DFT results

We ran r²SCAN+rVV10 on Ta2SnSrO8 (No. 15) (non-spin-polarized) and found that its theoretical density is 7.66 g/cm3 and its E_coh is 6.70 eV/atom.

When AlRhMn4 (No. 38) is calculated with DFT (r2SCAN), the theoretical density is 6.87 g/cm3, the energy above the convex hull of competing phases is 63 meV/atom, the E_coh is 3.98 eV/atom and the N(EF) is 0.51 per eV per atom.

When CrY (No. 221) is calculated with DFT (r2SCAN), the maximum on-site magnetic moment is 4.21 μ_B, the magnetization is 0.00 T, the modulus of the electron spin polarization P(EF) is 0.00 % and the E(lowest non-FM order) − E(FM) is -378 meV per magnetic atom.

We ran DFT (r2SCAN) on the (103) VNbTi2 surface (No. 44) and found that its surface energy is 2.01 J/m2.